First-principles data

compound & symmetry & method & elastic constant C44 [GPa] & Poisson's ratio (Hill average) & longitudinal speed of sound in a polycrystal [km/s] & transverse speed of sound in a polycrystal [km/s] & elastic Debye temperature [K] \\
\hline
LaCd3Al2 & P6/mmm & PET-OMat-S (machine-learned potential) & 24.67 & 0.337 & 3.616 & 1.794 & 210.4 \\
PtMo4 & R-3m & PET-OMat-S (machine-learned potential) & 76.38 & 0.339 & 5.401 & 2.667 & 355.0 \\